DFT results

We ran DFT-r2SCAN on Ba4SrB3N6 [Im-3m] and found that its K0 is 75 GPa.

We ran DFT-r2SCAN on HfV3In2C2 [P3m1] and found that its computed band gap with SOC is 0.00 eV.